With a mean-field microkinetic model on optB88-vdW//rev-vdW-DF2 (worse than guessing on published processes), we obtain for thermal ALD of CoSi2 on Co/Si-terminated CoSi2(110) from CoCl2, then SiH3CH3 (doses: 10 Pa for 2 s then 100 Pa for 10 s, with 5 s purges) (remark: this model missed its lab check; growth may be false or begin too cold, as the functionals may put it too far downhill; growth from the precursor alone may be false; some by-products' volatility is assumed; saturation is unsure, as dense layers rebuild the surface; self-limited growth, off the film's composition) a net GPC (Co, 100 °C) of 12 atoms/nm² and a net GPC (Si, 100 °C) of 0.00 atoms/nm².